Calculations on a V_{Sn} center in Ba3Sn2P4 [P2_1/c] (at (0.35, 0.62, 0.41) on a 4e lattice site) with r²SCAN+rVV10 with HSE06 band edges (remark: further charges may be stable) yield a number of unpaired electrons per defect of charge +2 of 0.00, a number of unpaired electrons per defect of charge 0 of 0.00, a number of unpaired electrons per defect of charge -2 of 0.00, a number of unpaired electrons per defect of charge -3 of 1 and a number of unpaired electrons per defect of charge -4 of 0.00.
Calculations on diffusion of interstitial selenium in Sc2AsSe [P6_3/mmc] (path: the easiest) with r²SCAN on a learned potential's paths yield an activation energy for migration of 0.56 eV.
With r²SCAN+rVV10, we obtain for the (100) surface of In2AlAs3 [I-4m2] (ending in In2AlAs3 over In2AlAs3) a vertical relaxation of surface indium (negative towards the centre of the slab) of -0.45 Å and a vertical relaxation of surface aluminum (negative towards the centre of the slab) of -0.49 Å.
Calculations on diffusion of interstitial beryllium in hexagonal boron nitride (2+ charge state) with r2SCAN yield a 2D migration barrier in the (0 0 1) plane of 0.28 eV.
Calculations on a self-trapped hole in Sr3Si2As4 [C2/c] with r²SCAN+rVV10 (remark: no self-trapped carrier was found) yield a trapping energy of 0.00 eV.
With r²SCAN with HSE06 band edges, we obtain for a F_{O} center in CsNbB2O6 [Pmn2_1] (at (0, 0.94, 0.39) on Wyckoff site 2a, growth optimized to form this defect) (remark: further charges may be stable; Its formation energy is below zero at every Fermi level, so either the crystal takes up this defect in bulk, or a competing phase that would limit it isn't listed) a defect formation energy at the valence band maximum (q = +1) of -3.83 eV and a defect formation energy at the valence band maximum (q = 0) of -0.13 eV.
With r2SCAN, we obtain for a neutral V_{Y} center in YRu2Ge2 [I4/mmm] (yttrium chemical potential at its upper limit) an E_f (unrelaxed) of 4.82 eV and a net moment change of 0.0 μB.
With r²SCAN with HSE06 band edges, we obtain for a V_{O} center in zinc orthoarsenate (Zn3(AsO4)2) [P2_1/c] (lattice site 4e (0.28, 0.64, 0.47), growth environment where the defect forms most readily) (remark: further charges may be stable) a defect formation energy at the valence band maximum (q = +2) of -3.46 eV, a defect formation energy at the valence band maximum (q = +1) of -0.71 eV and a defect formation energy at the valence band maximum (q = 0) of 0.93 eV.